| Crystal | Space group | Functional | K$_0$ [GPa] |
|---|---|---|---|
| V$_2$NiCuSi$_2$ | Pmc2$_1$ | DFT-r2SCAN | 152 |
| MnCuP | P$\bar{6}$2m | DFT-r2SCAN | 103 |